| compound | space group | system | method | result |
|---|---|---|---|---|
| AgAl | R-3m, #166 | -3% uniaxial strain parallel to [1-100] | EAM (force field) | average volume per atom 17 Å^3/atom |
| wurtzite SiGe | P63mc | - | SevenNet-l3i5 (machine-learned potential) | G_H 38.52 GPa; Young's modulus E in the Hill approximation 98.06 GPa; relative total energy (Imm2 phase taken as zero) 36.60 meV per atom; VRH Poisson's ratio 0.273; Vickers hardness H_V from an empirical formula 5.817 GPa; longitudinal wave velocity of the polycrystalline aggregate 5.686 km s⁻¹ |
| PbTi2SnSe6 | P4/mmm, #123 | - | MACE-MPA-0 (machine-learned potential) | average volume per atom 24 Å^3/atom |
| cadmium bromide | - | nanosheet | DFT (r2SCAN) | electron affinity 3.9 eV |
| PbSnAs2 | R3m, #160 | - | MS2 | N(E) within ~0.2 eV of E_F 0.443 states/eV per atom |
| Al3GaS6 | R3, #146 | +2.25% uniaxial strain parallel to [0001] | DFT (PBE) | average volume per atom 18 Å^3/atom |
| TiRu2Ir | P4/mmm, #123 | - | DFT (PBEsol) | N(E) within ~0.2 eV of E_F 1.110 states/eV per atom; average Fermi velocity 3.435 10⁵ m/s |
| NiCuAl2 | P4/mmm | -2% biaxial strain in the (001) plane | MACE-MPA-0 (machine-learned potential) | energy difference ΔE with respect to the unstrained lattice 2.523 meV per atom; ⟨σ_∥⟩ (tension positive) -1.608 GPa |